Q: What does HISS give for a thin film exposing the (100) face of Au3SbBi2 (t_film ≈ 14 Å, surface ∥ parent {11-20}_hex)?
A: The computed band gap is 0.00 eV.

Q: What does PBEsol give for a neutral Mg-on-Ga antisite (site 2 of 2) in Mg3Ga2Si3N8 (P-4) (32-atom cell, from the pure elements)?
A: The defect formation energy is 0.54 eV.

Q: What does HSE06 give for neutral H in an interstitial position in rhombohedral NaBiHf2O6 (R3) (40-atom supercell)?
A: The computed widest band gap in the vicinity of the Fermi level is 2.354 eV, the computed HOMO-LUMO energy gap ΔE_HL is 1.259 eV, the total magnetization of the cell is 1 μB and the maximum site-projected spin moment is 0.226 μB.

Task: estimate the HSE06 result for monoclinic CuIrS2 (100) (P2/m) (5.9 Å thick layer).
Answer: valence band maximum below the vacuum level 4.60 eV

Q: What does PET-OMat-S (machine-learned potential) give for rhombohedral Pb4SSe2Te (11-20) (R3m) (8.7 Å thick layer)?
A: The E_surf is 0.22 J/m2.

Q: What does vdW-DF-cx give for Bi incorporated on the Se sublattice (next to 1 Cu and 2 Sc) in monoclinic BaScCuSe3 (P21/m) (1 of 12 replaced) (remark: doubtful: it includes the strain energy of another functional's geometry)?
A: The substitution energy is 3.20 eV.

Task: estimate the AM05 result for a neutral Ga-on-In antisite (site 2 of 2) in monoclinic Sc3In3Ga2N8 (C2/m) (48-atom supercell).
Answer: computed widest band gap in the vicinity of the Fermi level 1.315 eV and computed HOMO-LUMO energy gap ΔE_HL 1.315 eV

Q: What does AM05 give for tetragonal Sr4Bi2S (I4/mmm)?
A: The formation energy is -1.28 eV/atom.